- CrTi2SiC4 (space group P3m1): PBEsol formation enthalpy 0.0 eV/atom
- Cu3CdZn2O6 (space group P3m1, no. 156): SevenNet-l3i5 (machine-learned potential) formation enthalpy -0.8 eV/atom